Computed values

## ferroelectric orthorhombic hafnia, Si_Hf–V_O, net charge +1, electron spin 1/2, host O site with 4 bonds to Hf averaging 2.18 Å, symmetry close to C1
PBEsol on HSE06 geometries results
remark: the electron may be partly the host's own
net spin on all the Hf atoms: 0.67 electrons
net spin on all the O atoms: 0.33 electrons
net spin on all the Si atoms: 0.00 electrons